DFT results

α-Sr2VO4 (space group I4/mmm); r2SCAN+rVV10; net magnetic moment 0.14 μB/atom